DFT results

tetragonal CaCuN (P4_2/mmc) was studied in r2SCAN, where its net magnetization equals 0.00 Bohr magnetons per atom.

rhombohedral Li2BeBrCl3 (R-3) was studied in r2SCAN, where its ΔE_f equals -1.77 eV/atom.

Within r2SCAN+rVV10, hexagonal Na3SCl (P6_3mc) is found to have a ΔE_f of -1.54 eV/atom.

Ca3PtN (Cmcm) was studied in r2SCAN+rVV10, where its density ρ equals 5.23 g/cc, its E_compound − E_competing phases equals 70 meV atom⁻¹, its energy of cohesion equals 4.38 eV/atom and its electronic DOS g(E_F) equals 0.39 per eV per atom.